First-principles data

When Al<sub>4</sub>CO<sub>4</sub> in Cmc2<sub>1</sub>, #36 is calculated with r2SCAN (remark: without LO-TO splitting), the highest zone-center phonon is 919 cm-1.